First-principles data

formula & system & functional & remark & result \\
\hline
interstitial Cu near the interface of amorphous Al2O3 on amorphous InGaZnO4 & 1.2 Å into the amorphous InGaZnO4 from interface 1, bonded to 4 O at charge +3, bonded to 3 O at charge +1 & HISS & one site in one model; the glass itself may hold the carrier; not converged with the cell's size & thermodynamic transition level ε(+3/+2) relative to the valence band maximum of amorphous InGaZnO$_4$ 0.10 eV \\
substitutional N on an O site near the amorphous SiO$_2$/amorphous InGaZnO$_4$ interface & distance from interface 2 into the amorphous InGaZnO$_4$: 6.3 Å & HISS & one site in one model; the glass itself may hold the carrier; includes a wider rearrangement of the stack; the same calculation in HSE06 missed its lab check & thermodynamic transition level ε(+2/-1) relative to the valence band maximum of amorphous InGaZnO$_4$ 2.83 eV \\